{"formula": "Co2Mo (001)", "sg": "Cmcm, #63", "case": "10.2 Å film", "xc": "hybrid DFT (HSE06)", "calculated band gap [eV]": 0.00}